Simulation summary

crystal & symmetry & system & theory & remark & result \\
\hline
AlInGa6As2Sb6 & Cm & - & LDA & - & electronic density of states near the Fermi level (within about 0.4 eV) 0.060 states/eV per atom \\
Ta4C2SeS3 & Pm & - & LDA & doubtful: it includes the strain energy of another functional's geometry & ΔEf -1.01 eV atom⁻¹ \\
Ta3Co4Ge2Si2 & Immm & - & PET-OMat-S (machine-learned potential) & - & ΔEf -0.47 eV atom⁻¹ \\
SrPdP & P63/mmc & - & vdW-DF3-opt1 & doubtful & electronic density of states near the Fermi level (within about 0.4 eV) 0.553 states/eV per atom \\
La2HfZrPt2 & Ibam & (001) slab, 7.0 Å film & HISS & - & electronic density of states near the Fermi level (within about 0.2 eV) 0.847 states/eV per atom \\
ScGa3Al3N7 & Cm & Cd_Al (site 2 of 3), 1 in 9 & SOGGA & - & total spin moment ms of the cell 0.999 Bohr magnetons; largest local magnetic moment (spin contribution) 0.259 Bohr magnetons \\
D022 TiAl3 & I4/mmm & Zr_Al (site 1 of 2), 1 in 27 & LDA & - & electronic density of states near the Fermi level (within about 0.4 eV) 0.494 states/eV per atom \\
La2Au3Zn6 & P31m & Au_Zn^{×} (8-fold site), 33-atom cell & r²SCAN & - & average outward displacement of the defect's nearest neighbors 0.055 angstrom; largest displacement of a host atom 0.174 angstrom \\
Co3NiB4 & Pm & - & r²SCAN & - & speed of sound (shear waves, polycrystal) 4.445 km s⁻¹; θD^el 749.5 K \\
CsRb2BiF6 & R3 & - & PBEsol & - & lattice parameter a 6.863 angstrom; unit cell dimension c 17.20 angstrom \\
ZrCuAl2 & C2/m & V_Zr^{×} (20-fold site), 36-atom cell & HISS & - & electronic density of states near the Fermi level (within about 0.4 eV) 0.236 states/eV per atom \\
Y2Ga3ScN6 & C2 & - & HSE06 & - & volume 11.5 Å^3/atom \\
CuTi2Bi3 & P-4m2 & Bi_Ti^{×}, 24-atom cell & PBEsol & - & electronic density of states near the Fermi level (within about 0.4 eV) 0.693 states/eV per atom \\
Y4Au3Zn & Pmm2 & V_Au^{×} (site 2 of 3), 32-atom cell, from the pure elements & r2SCAN+SOC & doubtful: it includes the strain energy of another functional's geometry & defect formation enthalpy ΔHf 2.41 eV \\
Hf3CrAl2C2 & P3m1 & N substituting for C (next to 3 Cr and 3 Hf), 1 in 8 & r²SCAN & - & electronic density of states near the Fermi level (within about 0.4 eV) 0.321 states/eV per atom; spin polarization ratio near the Fermi energy 7.90 %; total spin moment ms of the cell 7.947 Bohr magnetons; largest local magnetic moment (spin contribution) 2.150 Bohr magnetons \\
LaIr2GeP & P4/nmm & V_Ir^{×} (5-fold site), 30-atom cell, from the pure elements & r2SCAN+SOC & doubtful: it includes the strain energy of another functional's geometry & defect formation enthalpy ΔHf 1.34 eV \\